With rev-vdW-DF2, we obtain for trigonal InGaS2 (P3m1, trigonal) a hole mass (harmonic mean over directions) of 0.327 m_e. Calculations on InAl3N4 (P3m1) (-1.2% uniaxial strain along [0001]) with PBEsol yield a volume of 12 Å³ per atom. With r²SCAN, we obtain for elpasolite-type Cs2AgInF6 a volume of 19 Å³ per atom. Calculations on hexagonal Y2OTe2 (P-6m2, hexagonal) (under uniaxial strain of -2% in the [0001] direction) with AM05 yield a volume of 27 Å³ per atom. With PBEsol, we obtain for Sc2InGaN4 (Pmm2) a formation energy of -1.0 eV per atom. With LDA, we obtain for trigonal GaB2N2As (P3m1, trigonal) (remark: doubtful: it includes the strain energy of another functional's geometry) a formation energy of -0.4 eV per atom. Calculations on rhombohedral Hf5C4N (R-3m, rhombohedral) with PBEsol yield a formation energy of -1.3 eV per atom. Calculations on Ba2TiSnO6 (P4mm) (+1% biaxial strain in the (001) plane) with PBE yield a volume of 14 Å³ per atom. Calculations on trigonal Ge2InBiTe5 (P3m1, trigonal) with rev-vdW-DF2 yield a formation energy of -0.2 eV per atom. Calculations on hexagonal FeSi (P6_3/mmc, hexagonal) with PBE yield a density of 4.418 g/cm³, a mean distance to the nearest neighbour of 2.283 Å, a lattice constant a of 3.995 Å, a lattice constant c of 4.565 Å and a shortest distance from Fe to another atom of 2.283 Å. As measured, FeSi (P213) has a density of 6.162 g/cm³ (X-ray). With WC, we obtain for alpha-ThSi2-type LaSi2 (I41/amd) a density of states within about 0.2 eV of the Fermi level of 0.475 states/eV per atom. Calculations on IrAu (Pm-3m) with LDA yield a density of states within about 0.2 eV of the Fermi level of 1.483 states/eV per atom and a largest spin moment on one atom of 0.001 μB. With GFN1-xTB (tight binding), we obtain for monoclinic Ga5AlN6 (Cm, monoclinic) (under uniaxial strain of -2.4% in the [010] direction) an energy relative to the unstrained cell of 3.421 meV/atom and a uniaxial stress, positive in tension of -3.548 GPa. Calculations on trigonal Mg3Zn3SSe5 (P3m1, trigonal) with PBE yield a mean electron effective mass of 0.17 electron masses. Calculations on cubic Ni20B6Sn3 (Fm-3m, cubic) with PBE yield a largest spin moment on one atom of 0.000 μB. With PBEsol, we obtain for tetragonal SnGeS2 (P4/mmm, tetragonal) a lowest optical phonon at the zone centre (negative if imaginary) of -153.9 cm⁻¹. Calculations on paraelectric LiTaO3 with PBEsol (remark: doubtful) yield a lattice constant c of 13.63 Å. In the lab, it shows a = 5.22, c = 13.763 Å (trigonal). Calculations on a 2D sheet of MoSeTe with PBEsol yield a calculated smallest direct gap of 1.402 eV. With PBE+D3(BJ), we obtain for monoclinic WMoTe4 (Cm, monoclinic) (at p = 2 GPa) (remark: without LO-TO splitting) a highest zone-center phonon frequency of 281 cm⁻¹. With PBEsol, we obtain for chalcopyrite CdGeP2 (I-42d) (-1.5% uniaxial strain along [100]) an energy relative to the unstrained cell of 1.108 meV/atom and a uniaxial stress, positive in tension of -1.020 GPa. Calculations on trigonal W2S3Se (P-3m1, trigonal) ((0001) plane strained biaxially by +2.4%, remaining dimensions unchanged) with GFN1-xTB (tight binding) yield an energy relative to the unstrained cell of 14.07 meV/atom and a mean in-plane stress, positive in tension of 5.113 GPa. With PBEsol, we obtain for hexagonal ZrTiVN (P-6m2, hexagonal) (-3% (0001) biaxial strain) a lattice constant a of 2.919 Å, a lattice constant c of 14.51 Å, a density of 6.329 g/cm³, a mean distance to the nearest neighbour of 2.294 Å, a shortest distance from Zr to its first shell of neighbours of 2.223 Å and a longest distance from Zr to its first shell of neighbours of 2.223 Å. Calculations on orthorhombic LiAlTi2O6 (Pmm2, orthorhombic) (with the lattice vectors of LiAlZr2O6) with PBEsol (remark: doubtful: the cells may differ in a second way, such as a distortion that only some of them made, so their differences needn't come from the stated change) yield a calculated smallest direct gap of 2.035 eV. With PBEsol, we obtain for MgZnSi2O6 (R3) a volume of 9 Å³ per atom. Calculations on monoclinic CoNi4Si10 (C2/m, monoclinic) with MACE-MPA-0 (machine-learned potential) yield a shear modulus (Hill average) of 56.64 GPa and a Young's modulus (Hill average) of 153.5 GPa. With HSE06, we obtain for trigonal ScAl2BN4 (P3m1, trigonal) a calculated smallest direct gap of 3.539 eV. With PBE, we obtain for chalcopyrite CuAlTe2 (+2.4% axial strain along [110] at fixed cross-section) (remark: without LO-TO splitting) a highest zone-center phonon frequency of 297 cm⁻¹. Calculations on Cd5ZnS6 (R3) with MACE-MPA-0 (machine-learned potential) yield a volume of 25 Å³ per atom. Calculations on wurtzite ZnS (P63mc) with GW (G0W0@PBE) yield a calculated band gap of 3.5 eV. When ZnS (P63mc) is measured, the band gap is 3.91 eV (2H, 2 K, gap at Gamma). Calculations on monoclinic In2AlAs3 (Pm, monoclinic) (under uniaxial strain of -2.4% in the [100] direction) with r²SCAN yield a mean electron effective mass of 0.06 electron masses. Calculations on ErNbMo4 (F-43m) (+2% uniaxial strain along [110]) with PBEsol yield a calculated band gap of 0.0 eV. With PBEsol, we obtain for tetragonal La2IrIn8 (P4/mmm, tetragonal) (+2.4% (001) biaxial strain) a density of states within about 0.4 eV of the Fermi level of 0.428 states/eV per atom, an energy relative to the unstrained cell of 10.09 meV/atom and a mean in-plane stress, positive in tension of 2.838 GPa.